First-principles data

## tetragonal Be2SSe in P-4m2, 4.5 GPa
SOGGA results
atomic volume: 14.7 A^3/atom

## tetragonal tungstia in P4/nmm, shear strain of +4.5% between the [001] and [110] directions
optB88-vdW results
remark: without LO-TO splitting
highest-frequency Γ mode without LO–TO splitting: 984 cm^-1

## orthorhombic Ba4BiAsO8 in Cmmm, under uniaxial strain of +0.75% in the [100] direction
HISS+SOC results
computed band-gap energy: 2.96 eV

## stannite-type Cu2HgGeTe4
DFT (r2SCAN) results
lowest ω_opt(Γ) (< 0 if imaginary): 36.27 cm^-1

## Ca2AuCu in Fm-3m
DFT (PBEsol) results
atomic volume: 22.1 A^3/atom

## tetragonal Mg8Cu2AlZn in P422, under uniaxial strain of +1% in the [001] direction
DFT (r2SCAN) results
atomic volume: 19.0 A^3/atom

## monoclinic Hg3As2I2 in C2/m
DFT (LDA) results
lowest ω_opt(Γ) (< 0 if imaginary): 29.13 cm^-1

## rhombohedral silver gallium ditelluride (AgGaTe2) in R3m, lattice fixed to that of AgInTe2
vdW-DF-cx results
lowest ω_opt(Γ) (< 0 if imaginary): 34.40 cm^-1